Calculated properties

| Formula | Space group | Case | Functional | Remark | m$_{e}$* [m₀] |
|---|---|---|---|---|---|
| monoclinic LaY$_{3}$Ge$_{2}$Mo$_{2}$O$_{16}$ | No. 5 | +1.5% biaxial strain in the (010) plane | PBEsol | doubtful | 2.24 |